DFT results

compound & case & functional & remark & segregation energy from a substitutional site in bulk Al3Sc (negative if bound) (most stable site) [eV] \\
\hline
Al3Sc (L12, Cu3Au structure type), Σ5 (210)[001] symmetric tilt GB, Ni on Al site & 1 solute atom per 1.12 nm² & RPBE & not checked against measurements & -0.81 \\